Calculated properties

compound & system & theory & remark & result \\
\hline
α-cristobalite SiO$_{2}$(101) surface with 4.9 single silanol groups per nm² & surface O atom (bonded to H and Si, and to Ru of the adsorbate; level with the adsorbate-free surface's top heavy atom) beside the adsorbed product of the step O-H* + RuCp2 → O-Ru(C5H5)* + CpH, coverage 0.61 × 10¹⁴ cm⁻² & HSE06 ΔSCF on r²SCAN+rVV10 geometries & its lab check passed, but had no case like this; the product may have lower forms & O 1s XPS binding energy referred to the vacuum level of the surface before adsorption and calibrated to a single measured peak 539.27 eV; ΔE$_{B}$(O 1s) relative to the substrate line 1.32 eV \\
bare NiAl(110) surface & O atom (bonded to C, and to Al of the surface; accepting an H bond from O) of intact adsorbed hexafluoroacetylacetone (enol), coverage 1.08 × 10¹⁴ cm⁻² & PBEsol ΔSCF on r²SCAN+rVV10 geometries & its lab check passed, but had no case like this & O 1s binding energy (referenced to the Fermi level, calibrated to one measured line) 531.32 eV \\
hydroxylated monoclinic HfO2(-111), with 2.3 terminal OH and 2.3 bridging OH per nm² & surface O atom (bonded to H and Hf, and to Al of the adsorbate; donating an H bond to O; level with the adsorbate-free surface's top heavy atom) beside intact adsorbed AlMe2Cl, coverage 0.76 per nm² & r²SCAN ΔSCF on r²SCAN+rVV10 geometries & its lab check passed, but had no case like this & O 1s XPS binding energy referred to the vacuum level of the surface before adsorption and calibrated to a single measured peak 536.82 eV; ΔE$_{B}$(O 1s) relative to the substrate line 1.62 eV; O 1s CLS in the initial-state approximation, relative to the substrate peak 0.38 eV; ΔBE_final(O 1s) vs. substrate peak 1.24 eV \\
amorphous InGaZnO4 with 6.9 OH per nm² & O atom (in HMoO3; bonded to Mo; accepting an H bond from O) of the adsorbed product of the step O-MoO2Cl* + H2O → O-MoO2(OH)* + HCl (earlier: MoO2Cl2 binds at O-H and loses Cl as HCl), coverage 0.86 per nm² & r²SCAN ΔSCF on r²SCAN+rVV10 geometries & its lab check passed, but had no case like this; one small patch, and a learned potential made the glass; the surface is metastable, as it has a lower form; the product may have lower forms & O 1s XPS binding energy referred to the vacuum level of the surface before adsorption and calibrated to a single measured peak 536.03 eV; ΔE$_{B}$(O 1s) relative to the substrate line 1.48 eV; O 1s CLS in the initial-state approximation, relative to the substrate peak 1.24 eV; ΔBE_final(O 1s) vs. substrate peak 0.24 eV \\
bare α-Al2O3(0001) & surface O atom (bonded to Al, and to Mo of the adsorbate; 0.7 Å above the adsorbate-free surface's top heavy atom) beside intact adsorbed MoF6, coverage 0.73 per nm² & PBEsol ΔSCF on r²SCAN+rVV10 geometries & its lab check passed, but had no case like this; partly dissociated, with a bond stretched by over 18%; at best metastable, as a reacted form is lower; a bond of the surface opens; less sure, as electrons probably drifted into a level that the hole pulls down & O 1s XPS binding energy referred to the vacuum level of the surface before adsorption and calibrated to a single measured peak 537.04 eV; ΔE$_{B}$(O 1s) relative to the substrate line 1.58 eV \\
O-precovered Ru(0001) (0.25 ML, hcp sites, 2×2) & O atom (bonded to H and C, and to Ru of the surface; donating an H bond to O) of intact adsorbed BuOH, coverage 0.99 × 10¹⁴ cm⁻² & r²SCAN ΔSCF on r²SCAN+rVV10 geometries & its lab check passed, but had no case like this & O 1s binding energy (referenced to the Fermi level, calibrated to one measured line) 532.87 eV \\
(111)-oriented TiN with O on every N site of the next growth layer and H attached to one of every three such O atoms & surface O atom (bonded to 3 Ti, and to Al of the adsorbate; level with the adsorbate-free surface's top heavy atom) beside intact adsorbed AlMe3, coverage 1.08 × 10¹⁴ cm⁻² & PBEsol ΔSCF on r²SCAN+rVV10 geometries & its lab check passed, but had no case like this; an idealized termination & O 1s binding energy (referenced to the Fermi level, calibrated to one measured line) 530.91 eV \\
Mo(110), with half a layer of O in threefold hollows (2×1) & surface O atom (bonded to 3 Mo, and to Hf of the adsorbate; 0.1 Å above the adsorbate-free surface's top heavy atom; one of 2 alike) beside intact adsorbed HfF4, coverage 0.89 per nm² & PBEsol ΔSCF on r²SCAN+rVV10 geometries & its lab check passed, but had no case like this & O 1s binding energy (referenced to the Fermi level, calibrated to one measured line) 530.89 eV \\